{"formula": "Al1 Ga1 N8 Sc4 Y2", "sg": "P1", "xc": "WC", "remark": "doubtful: it includes the strain energy of another functional's geometry", "E_mix (ref. YSc2AlN4 and YSc2GaN4, both Cm) [meV atom⁻¹]": 0.724}